DFT results

r2SCAN gives IrBr2F4 (space group C2/m) a magnetic moment of 0.0 μB/atom.
PBE predicts that the lanthanum ruthenium arsenide LaRu$_{2}$As$_{2}$ (space group I4/mmm) has a volume of 19 Å³/atom.